Computed values

r2SCAN run on Zr4AuIn3 [P4/mmm] finished: density of states within about 0.4 eV of the Fermi energy = 0.623 states/eV per atom
PBEsol run on CoAgCu2 [R3m], (11-20) surface, 7.8 Å film finished: net magnetization = 0.42 μ_B/atom
r2SCAN run on Sc6PtSe2 [P-62m], neutral Se(i), 27-atom simulation cell finished: maximum atomic displacement in the host lattice = 0.575 angstrom
HSE06 run on MgZn3SSe3 [Cm], Sb substituting for Mg, 1 in 4 (remark: doubtful) finished: net magnetic moment of the simulation cell (spin only) = 0.500 μB, maximum site-projected spin moment = 0.180 μB
PBEsol run on Ti5Ge3N [P63/mcm], C(N), sublattice concentration 1/4 finished: density of states within about 0.4 eV of the Fermi energy = 0.579 states/eV per atom
PBEsol run on ordered BeSe0.5Te0.5 (110) surface [I-42d], slab thickness = 5.7 Å finished: ionization potential (IP) = 5.68 eV
PET-OMAD-S (machine-learned potential) run on Ti4V2PdAu [Pm] finished: cell volume per atom = 15.0 Å3/atom
HSE06 run on SrLaIr [P21/m], Au(Ir), sublattice concentration 1/8 finished: ΔE_sub = -0.37 eV
WC run on Pd2AuAg2In2 [C2/m] finished: density of states within about 0.2 eV of the Fermi energy = 0.330 states/eV per atom
r2SCAN run on Zr3TiCo4Ni4Zn4 [I-42m] finished: calculated bandgap energy = 0.00 eV
PBEsol run on MnFe2PtNi2 (110) surface [P4mm], slab thickness = 3.7 Å (remark: not the ground state) finished: mean nearest-neighbour (NN) spacing = 2.414 angstrom, slab thickness d between the centres of the outermost atoms = 2.141 angstrom, minimum distance between any two atoms = 2.345 angstrom
r²SCAN+SOC run on Ba4SrCa2 [R-3m], Ta(Ca), 12.5% Ta-doped finished: density of states within about 0.4 eV of the Fermi energy = 1.361 states/eV per atom
r2SCAN run on InPS2Se2 [C2], (100) surface, 8.8 Å film finished: calculated bandgap energy = 1.93 eV
rev-vdW-DF2 run on Hf3Ti2S4Se6, neutral Vac(S) (site 2 of 4) in a sheet, 30-atom simulation cell finished: calculated largest gap near E_F = 0.628 eV, calculated HOMO-LUMO gap = 0.000 eV
EAM (force field) run on Fe6Co2PdPtNi6 [Fmm2] finished: polycrystalline transverse sound velocity = 2.260 km s⁻¹, Debye temperature derived from elastic moduli = 334.3 K
PBEsol run on Ni2CuAl5 [R3m] finished: ΔH_f = -0.16 eV per atom
HSE06 run on CdZn5SeTe5 [Cm] finished: calculated largest gap near E_F = 1.828 eV, calculated HOMO-LUMO gap = 1.828 eV
PBEsol run on CsVSe3 [C2221] finished: arithmetic mean of the Voigt and Reuss shear moduli = 12.10 GPa, Young's modulus (Voigt–Reuss–Hill average) = 30.43 GPa, ν_H = 0.258, polycrystalline P-wave velocity = 2.692 km s⁻¹, polycrystalline transverse sound velocity = 1.538 km s⁻¹, Debye temperature derived from elastic moduli = 168.9 K
PBEsol run on Ca3IrSn3 [C2/m], (001) surface, 14.3 Å film finished: surface energy σ = 0.79 J/m^2
HSE06 run on MnAl2Ge, (001) film, about 8 Å thick (on the ordered crystal's own axes) finished: calculated bandgap energy = 0.00 eV
PBEsol run on Sc6IrSb2 [P-62m], (10-10) surface, 6.6 Å film finished: vacuum work function = 3.32 eV
r2SCAN run on ordered Sn0.5Ge0.5Se2 [Pc], neutral Ge(i), 36-atom simulation cell finished: calculated largest gap near E_F = 1.303 eV, calculated HOMO-LUMO gap = 1.303 eV
HSE03 run on Heusler NbCo2Al, neutral Vac(Nb), 32-atom simulation cell (remark: doubtful) finished: spin polarization P close to the Fermi level = -10.76 %
SevenNet-l3i5 (machine-learned potential) run on Ti3Zn2Ga [P4/mmm] finished: arithmetic mean of the Voigt and Reuss shear moduli = 37.56 GPa, Young's modulus (Voigt–Reuss–Hill average) = 102.4 GPa, c11 = 168.8 GPa, c12 = 89.40 GPa, c13 = 115.2 GPa, c33 = 150.7 GPa